First-principles data

Q: What does HSE06 on r²SCAN+rVV10 geometries give for non-polar orthorhombic (Pbcn) HfO2 with Se on 1.56% of the anion sites (no external stress, supercell composition Hf32O63Se) (remark: not checked against measurements)?
A: The highest occupied level relative to that of the polar Pca2_1 phase, aligned at the anions is -0.34 eV and the anion-aligned conduction band edge, with the polar Pca21 phase's conduction band edge as zero is -0.01 eV.

Task: estimate the DFT-HSE06 result for H interstitial close to the Ge(001)/Al2O3 interface (0.5 Å into the amorphous Al2O3 from interface 2, the lower (001) face of Ge against Al2O3, bonded to 1 O at charge +1, bonded to 1 O at charge -1) (remark: one site in one model; this method missed its lab check).
Answer: Fermi contact coupling of 73Ge at the atom carrying the most spin, charge state 0 -152.1 MHz